Computed values

1. gaseous WOI, 10 Pa partial pressure, N₂ buffer gas at 100 Pa: unimolecular rate theory on ωB97M(2)//PBE0-D3(BJ) (remark: the same calculation in ωB97M-V missed its lab check on main-group rates; spin-orbit coupling is treated only roughly; a ground state's spin is unsure) log10 of the upper limit to the total single-step unimolecular decomposition rate in s⁻¹ at 100 °C -32.9, log10 of the upper limit to the total single-step unimolecular decomposition rate in s⁻¹ at 200 °C -24.0, log10 of the upper limit to the total single-step unimolecular decomposition rate in s⁻¹ at 300 °C -18.2, log10 of the upper limit to the total single-step unimolecular decomposition rate in s⁻¹ at 400 °C -14.2
2. gaseous CH3C(CH2)NC(CH3)NC(CH3)CH3, 10 Pa in 100 Pa of N2: unimolecular rate theory on CCSD(T)//PBE0-D3(BJ) (remark: the same calculation in ωB97M-V missed its lab check on main-group rates; faster routes may be missing) log10 of the upper limit to the total single-step unimolecular decomposition rate in s⁻¹ at 100 °C -26.0, log10 of the upper limit to the total single-step unimolecular decomposition rate in s⁻¹ at 200 °C -16.2, log10 of the upper limit to the total single-step unimolecular decomposition rate in s⁻¹ at 300 °C -9.8, log10 of the upper limit to the total single-step unimolecular decomposition rate in s⁻¹ at 400 °C -5.3, temperature at which the upper bound on the total single-step unimolecular decomposition rate constant reaches 0.01 s⁻¹ 500 °C
3. gaseous Mo(N(CH3)2)4, 10 Pa partial pressure, N₂ buffer gas at 100 Pa: unimolecular rate theory on r2SCAN-D4//PBE0-D3(BJ) (remark: the same calculation in ωB97M-V missed its lab check on main-group rates) log10 of the upper limit to the total single-step unimolecular decomposition rate in s⁻¹ at 100 °C 0.8, log10 of the upper limit to the total single-step unimolecular decomposition rate in s⁻¹ at 200 °C 4.9, log10 of the upper limit to the total single-step unimolecular decomposition rate in s⁻¹ at 300 °C 6.6, log10 of the upper limit to the total single-step unimolecular decomposition rate in s⁻¹ at 400 °C 6.8, temperature at which the upper bound on the total single-step unimolecular decomposition rate constant reaches 0.01 s⁻¹ 55 °C
4. gaseous CH3CHNH, 10 Pa partial pressure, N₂ buffer gas at 100 Pa: unimolecular rate theory on ωB97M(2)//PBE0-D3(BJ) (remark: the same calculation in ωB97M-V missed its lab check on main-group rates; faster routes may be missing) log10 of the upper limit to the total single-step unimolecular decomposition rate in s⁻¹ at 100 °C -35.9, log10 of the upper limit to the total single-step unimolecular decomposition rate in s⁻¹ at 200 °C -24.8, log10 of the upper limit to the total single-step unimolecular decomposition rate in s⁻¹ at 300 °C -17.5, log10 of the upper limit to the total single-step unimolecular decomposition rate in s⁻¹ at 400 °C -12.4
5. gaseous NHNH, 10 Pa in 100 Pa of N2: unimolecular rate theory on CCSD(T)//PBE0-D3(BJ) (remark: the same calculation in ωB97M-V missed its lab check on main-group rates; faster routes may be missing) log10 of the upper limit to the total single-step unimolecular decomposition rate in s⁻¹ at 100 °C -26.5, log10 of the upper limit to the total single-step unimolecular decomposition rate in s⁻¹ at 200 °C -18.8, log10 of the upper limit to the total single-step unimolecular decomposition rate in s⁻¹ at 300 °C -13.7, log10 of the upper limit to the total single-step unimolecular decomposition rate in s⁻¹ at 400 °C -10.2
6. gaseous CH3CH(CH3)NC(CH3)NC(CH3)CH3, 10 Pa partial pressure, N₂ buffer gas at 100 Pa: unimolecular rate theory on ωB97M-V//PBE0-D3(BJ) (remark: this method missed its lab check on main-group rates; faster routes may be missing) log10 of the upper limit to the total single-step unimolecular decomposition rate in s⁻¹ at 100 °C -23.9, log10 of the upper limit to the total single-step unimolecular decomposition rate in s⁻¹ at 200 °C -14.5, log10 of the upper limit to the total single-step unimolecular decomposition rate in s⁻¹ at 300 °C -8.3, log10 of the upper limit to the total single-step unimolecular decomposition rate in s⁻¹ at 400 °C -4.0, temperature at which the upper bound on the total single-step unimolecular decomposition rate constant reaches 0.01 s⁻¹ 460 °C
7. gaseous WO2I2, 10 Pa partial pressure, N₂ buffer gas at 100 Pa: unimolecular rate theory on r2SCAN-D4//PBE0-D3(BJ) (remark: the same calculation in ωB97M-V missed its lab check on main-group rates) log10 of the upper limit to the total single-step unimolecular decomposition rate in s⁻¹ at 100 °C -27.7, log10 of the upper limit to the total single-step unimolecular decomposition rate in s⁻¹ at 200 °C -18.8, log10 of the upper limit to the total single-step unimolecular decomposition rate in s⁻¹ at 300 °C -13.2, log10 of the upper limit to the total single-step unimolecular decomposition rate in s⁻¹ at 400 °C -9.3, temperature at which the upper bound on the total single-step unimolecular decomposition rate constant reaches 0.01 s⁻¹ 755 °C
8. gaseous Mo(PF3)6, 10 Pa partial pressure, N₂ buffer gas at 100 Pa: unimolecular rate theory on r2SCAN-D4//PBE0-D3(BJ) (remark: the same calculation in ωB97M-V missed its lab check on main-group rates) log10 of the upper limit to the total single-step unimolecular decomposition rate in s⁻¹ at 100 °C -4.7, log10 of the upper limit to the total single-step unimolecular decomposition rate in s⁻¹ at 200 °C 0.7, log10 of the upper limit to the total single-step unimolecular decomposition rate in s⁻¹ at 300 °C 4.3, log10 of the upper limit to the total single-step unimolecular decomposition rate in s⁻¹ at 400 °C 6.5, temperature at which the upper bound on the total single-step unimolecular decomposition rate constant reaches 0.01 s⁻¹ 145 °C